DFT results

InSbS3 (Pnma), electron transport by r²SCAN + SOC => S at carrier concentration 1e+18 cm⁻³ and T = 900 K -595 μV K⁻¹, S at carrier concentration 1e+19 cm⁻³ and T = 900 K -397 μV K⁻¹, S at carrier concentration 1e+20 cm⁻³ and T = 900 K -207 μV K⁻¹, S at carrier concentration 1e+21 cm⁻³ and T = 900 K -78 μV K⁻¹
ZnGaPS (R3m), electron transport by HSE06 + SOC => S at carrier concentration 1e+18 cm⁻³ and T = 900 K -644 μV K⁻¹, S at carrier concentration 1e+19 cm⁻³ and T = 900 K -446 μV K⁻¹, S at carrier concentration 1e+20 cm⁻³ and T = 900 K -258 μV K⁻¹, S at carrier concentration 1e+21 cm⁻³ and T = 900 K -121 μV K⁻¹
perovskite CaPbO3, holes by r²SCAN + SOC (remark: The undoped crystal's own electrons and holes change the coefficient by 10 μV/K or more up to 10¹⁸ per cm³ at 900 K, and the second set's often at heavier doping and lower temperature too. Those values hang on the gap, and on giving electrons and holes the same relaxation time. r2SCAN usually makes a gap too narrow. HSE06 gives these bands a gap of 1.70 eV) => S at carrier concentration 1e+18 cm⁻³ and T = 900 K 725 μV K⁻¹, S at carrier concentration 1e+19 cm⁻³ and T = 900 K 606 μV K⁻¹, S at carrier concentration 1e+20 cm⁻³ and T = 900 K 409 μV K⁻¹, S at carrier concentration 1e+21 cm⁻³ and T = 900 K 215 μV K⁻¹
ZnInGaTe4 (I-4), electron transport by HSE06 + SOC => S at carrier concentration 1e+18 cm⁻³ and T = 900 K -618 μV K⁻¹, S at carrier concentration 1e+19 cm⁻³ and T = 900 K -421 μV K⁻¹, S at carrier concentration 1e+20 cm⁻³ and T = 900 K -235 μV K⁻¹, S at carrier concentration 1e+21 cm⁻³ and T = 900 K -101 μV K⁻¹
KCd(NO2)3 (R3), electron transport by r²SCAN + SOC (remark: The electrons are so heavy that they may hop rather than move in bands, which the calculation assumes) => S at carrier concentration 1e+18 cm⁻³ and T = 900 K -884 μV K⁻¹, S at carrier concentration 1e+19 cm⁻³ and T = 900 K -686 μV K⁻¹, S at carrier concentration 1e+20 cm⁻³ and T = 900 K -488 μV K⁻¹, S at carrier concentration 1e+21 cm⁻³ and T = 900 K -288 μV K⁻¹
YMgTl (P-62m), holes by r²SCAN + SOC (remark: The undoped crystal's own electrons and holes change the coefficient by 10 μV/K or more up to 10²⁰ per cm³ at 300 K, up to 10²⁰ at 600 K and up to 10²¹ at 900 K, and the second set's often at heavier doping and lower temperature too. Those values, of which some even have their sign reversed, hang on the overlap, and on giving electrons and holes the same relaxation time. r2SCAN can close a real gap. HSE06 gives these bands no gap) => S at carrier concentration 1e+18 cm⁻³ and T = 900 K -26 μV K⁻¹, S at carrier concentration 1e+19 cm⁻³ and T = 900 K -25 μV K⁻¹, S at carrier concentration 1e+20 cm⁻³ and T = 900 K -16 μV K⁻¹, S at carrier concentration 1e+21 cm⁻³ and T = 900 K 54 μV K⁻¹
RhPSe (P213), holes by HSE06 + SOC => S at carrier concentration 1e+18 cm⁻³ and T = 900 K 715 μV K⁻¹, S at carrier concentration 1e+19 cm⁻³ and T = 900 K 517 μV K⁻¹, S at carrier concentration 1e+20 cm⁻³ and T = 900 K 321 μV K⁻¹, S at carrier concentration 1e+21 cm⁻³ and T = 900 K 143 μV K⁻¹
ZnGa2Te3Se (P1), holes by HSE06 + SOC => S at carrier concentration 1e+18 cm⁻³ and T = 900 K 618 μV K⁻¹, S at carrier concentration 1e+19 cm⁻³ and T = 900 K 422 μV K⁻¹, S at carrier concentration 1e+20 cm⁻³ and T = 900 K 242 μV K⁻¹, S at carrier concentration 1e+21 cm⁻³ and T = 900 K 107 μV K⁻¹
RbAu3Se2 (P-3m1), holes by HSE06 + SOC => S at carrier concentration 1e+18 cm⁻³ and T = 900 K 619 μV K⁻¹, S at carrier concentration 1e+19 cm⁻³ and T = 900 K 422 μV K⁻¹, S at carrier concentration 1e+20 cm⁻³ and T = 900 K 235 μV K⁻¹, S at carrier concentration 1e+21 cm⁻³ and T = 900 K 88 μV K⁻¹
CdSiN2 (I-42d), electron transport by HSE06 + SOC => S at carrier concentration 1e+18 cm⁻³ and T = 900 K -498 μV K⁻¹, S at carrier concentration 1e+19 cm⁻³ and T = 900 K -302 μV K⁻¹, S at carrier concentration 1e+20 cm⁻³ and T = 900 K -129 μV K⁻¹
enargite-type Cu3PS4, electron transport by r²SCAN + SOC => S at carrier concentration 1e+18 cm⁻³ and T = 900 K -742 μV K⁻¹, S at carrier concentration 1e+19 cm⁻³ and T = 900 K -550 μV K⁻¹, S at carrier concentration 1e+20 cm⁻³ and T = 900 K -352 μV K⁻¹, S at carrier concentration 1e+21 cm⁻³ and T = 900 K -159 μV K⁻¹
Ag2HfAs2O6 (C2/m), electrons by r²SCAN + SOC => S at carrier concentration 1e+18 cm⁻³ and T = 900 K -568 μV K⁻¹, S at carrier concentration 1e+19 cm⁻³ and T = 900 K -371 μV K⁻¹, S at carrier concentration 1e+20 cm⁻³ and T = 900 K -186 μV K⁻¹, S at carrier concentration 1e+21 cm⁻³ and T = 900 K -67 μV K⁻¹
Sr5CaTe6 (C2/m), electrons by r²SCAN + SOC => S at carrier concentration 1e+18 cm⁻³ and T = 900 K -624 μV K⁻¹, S at carrier concentration 1e+19 cm⁻³ and T = 900 K -427 μV K⁻¹, S at carrier concentration 1e+20 cm⁻³ and T = 900 K -234 μV K⁻¹, S at carrier concentration 1e+21 cm⁻³ and T = 900 K -78 μV K⁻¹
Na2MgGeO4 (Pc), holes by HSE06 + SOC (remark: The holes are so heavy that they may hop rather than move in bands, which the calculation assumes) => S at carrier concentration 1e+18 cm⁻³ and T = 900 K 886 μV K⁻¹, S at carrier concentration 1e+19 cm⁻³ and T = 900 K 688 μV K⁻¹, S at carrier concentration 1e+20 cm⁻³ and T = 900 K 490 μV K⁻¹, S at carrier concentration 1e+21 cm⁻³ and T = 900 K 292 μV K⁻¹
K4Na2TeO6 (P21/c), electrons by HSE06 + SOC => S at carrier concentration 1e+18 cm⁻³ and T = 900 K -532 μV K⁻¹, S at carrier concentration 1e+19 cm⁻³ and T = 900 K -336 μV K⁻¹, S at carrier concentration 1e+20 cm⁻³ and T = 900 K -155 μV K⁻¹
La2O2(SO4) (C2/c), holes by r²SCAN + SOC => S at carrier concentration 1e+18 cm⁻³ and T = 900 K 847 μV K⁻¹, S at carrier concentration 1e+19 cm⁻³ and T = 900 K 649 μV K⁻¹, S at carrier concentration 1e+20 cm⁻³ and T = 900 K 450 μV K⁻¹, S at carrier concentration 1e+21 cm⁻³ and T = 900 K 251 μV K⁻¹
La2HfO5 (Pnma), holes by HSE06 + SOC => S at carrier concentration 1e+18 cm⁻³ and T = 900 K 836 μV K⁻¹, S at carrier concentration 1e+19 cm⁻³ and T = 900 K 638 μV K⁻¹, S at carrier concentration 1e+20 cm⁻³ and T = 900 K 440 μV K⁻¹, S at carrier concentration 1e+21 cm⁻³ and T = 900 K 242 μV K⁻¹
YOF (Pnma), holes by HSE06 + SOC => S at carrier concentration 1e+18 cm⁻³ and T = 900 K 870 μV K⁻¹, S at carrier concentration 1e+19 cm⁻³ and T = 900 K 671 μV K⁻¹, S at carrier concentration 1e+20 cm⁻³ and T = 900 K 473 μV K⁻¹, S at carrier concentration 1e+21 cm⁻³ and T = 900 K 276 μV K⁻¹
YIr4B4 (P42/n), holes by HSE06 + SOC => S at carrier concentration 1e+18 cm⁻³ and T = 900 K 14 μV K⁻¹, S at carrier concentration 1e+19 cm⁻³ and T = 900 K 14 μV K⁻¹, S at carrier concentration 1e+20 cm⁻³ and T = 900 K 14 μV K⁻¹, S at carrier concentration 1e+21 cm⁻³ and T = 900 K 13 μV K⁻¹
MgSO4·H2O (C2/c), holes by HSE06 + SOC (remark: The holes are so heavy that they may hop rather than move in bands, which the calculation assumes) => S at carrier concentration 1e+18 cm⁻³ and T = 900 K 862 μV K⁻¹, S at carrier concentration 1e+19 cm⁻³ and T = 900 K 664 μV K⁻¹, S at carrier concentration 1e+20 cm⁻³ and T = 900 K 466 μV K⁻¹, S at carrier concentration 1e+21 cm⁻³ and T = 900 K 270 μV K⁻¹
MgCd2Se2S (Cmc21), electron transport by HSE06 + SOC => S at carrier concentration 1e+18 cm⁻³ and T = 900 K -419 μV K⁻¹, S at carrier concentration 1e+19 cm⁻³ and T = 900 K -228 μV K⁻¹, S at carrier concentration 1e+20 cm⁻³ and T = 900 K -81 μV K⁻¹
Ba2Pt3O8 (C2/m), holes by HSE06 + SOC => S at carrier concentration 1e+18 cm⁻³ and T = 900 K 729 μV K⁻¹, S at carrier concentration 1e+19 cm⁻³ and T = 900 K 531 μV K⁻¹, S at carrier concentration 1e+20 cm⁻³ and T = 900 K 333 μV K⁻¹, S at carrier concentration 1e+21 cm⁻³ and T = 900 K 139 μV K⁻¹
BaSrTiSe4 (P21/m), electron transport by r²SCAN + SOC => S at carrier concentration 1e+18 cm⁻³ and T = 900 K -724 μV K⁻¹, S at carrier concentration 1e+19 cm⁻³ and T = 900 K -526 μV K⁻¹, S at carrier concentration 1e+20 cm⁻³ and T = 900 K -329 μV K⁻¹, S at carrier concentration 1e+21 cm⁻³ and T = 900 K -145 μV K⁻¹
Ba2MgGa2P4 (C2/m), holes by r²SCAN + SOC (remark: The undoped crystal's own electrons and holes change the coefficient by 10 μV/K or more up to 10¹⁹ per cm³ at 600 K and up to 10²⁰ at 900 K, and the second set's often at heavier doping and lower temperature too. Those values, of which some even have their sign reversed, hang on the gap, and on giving electrons and holes the same relaxation time. r2SCAN usually makes a gap too narrow. HSE06 gives these bands a gap of 0.91 eV) => S at carrier concentration 1e+18 cm⁻³ and T = 900 K -49 μV K⁻¹, S at carrier concentration 1e+19 cm⁻³ and T = 900 K 127 μV K⁻¹, S at carrier concentration 1e+20 cm⁻³ and T = 900 K 316 μV K⁻¹, S at carrier concentration 1e+21 cm⁻³ and T = 900 K 139 μV K⁻¹